DFT results

When the Ti5Si4(100) [P41212]/PtGe2(101) [Pnnm] interface is calculated with r2SCAN+rVV10, the work of separation W_sep is 3.31 J/m2, the shortest interatomic distance across the interface is 2.39 Å and the contact potential difference Φ(film) − Φ(substrate) is -0.70 eV.

When R-3m Sb(0001) on I41/a CaZnF4(001) is calculated with r2SCAN+rVV10 (remark: this method failed a lab check: work of separation), the work of separation W_sep is 0.29 J/m2.

When the NiWO4(120) [P2/c]/HfZrO4(001) [P-1] [baddeleyite (001)] interface is calculated with r2SCAN+rVV10, the work of separation W_sep is 1.34 J/m2, the shortest interatomic distance across the interface is 1.96 Å and the interface dipole is 0.46 eV.

When Pm-3m ZrIr3(110) on Pm-3m YMg(110) is calculated with r2SCAN+rVV10, the work of separation W_sep is 4.81 J/m2, the shortest interatomic distance across the interface is 2.65 Å and the contact potential difference Φ(film) − Φ(substrate) is 1.04 eV.

We ran r2SCAN+rVV10 on the AgGaS2(110) [I-42d]/AsS2(100) [P21] interface and found that its work of separation W_sep is 0.42 J/m2, its shortest interatomic distance across the interface is 2.27 Å and its interface dipole is 0.47 eV.

We ran r2SCAN+rVV10 on the AgYTe2(100) [P-421m]/InP(110) [F-43m] interface and found that its work of separation W_sep is 0.68 J/m2, its shortest interatomic distance across the interface is 2.50 Å and its interface dipole is 0.67 eV.

We ran r2SCAN+rVV10 on the Sc2O3(100) [Ia-3]/K2PdCl4(001) [P4/mmm] interface and found that its work of separation W_sep is 0.93 J/m2, its shortest interatomic distance across the interface is 2.45 Å and its interface dipole is 1.58 eV.

When the Ta3AlC2(0001) [P63/mmc]/ThP(100) [Fm-3m] interface is calculated with r2SCAN+rVV10, the work of separation W_sep is 2.87 J/m2, the shortest interatomic distance across the interface is 2.58 Å and the contact potential difference Φ(film) − Φ(substrate) is 2.22 eV.